Computed values

Formula & Symmetry & Theory & Bulk modulus B [GPa] \\
\hline
BaGaAlSe$_4$ & P4/nbm & PET-OMAD-S+D3(BJ) (machine-learned potential) & 33 \\
MnGaAl & Amm2 & GGA-PBEsol & 113 \\
In$_3$Al$_2$GaSb$_6$ & P31m & MACE-MPA-0 (machine-learned potential) & 44 \\
MgCoNi$_2$N & P4/mmm & r²SCAN & 184 \\
Ta$_5$Cr & Cmmm & SevenNet-l3i5 (machine-learned potential) & 197 \\
Ca$_2$SiTe$_3$Se & Amm2 & GGA-PBEsol & 32 \\
Ag$_4$CuAuV$_2$Te$_8$ & I$\bar{4}$m2 & PET-OMat-S (machine-learned potential) & 21 \\
Ga3Al2PSb4 & R3m & GGA-PBEsol & 56 \\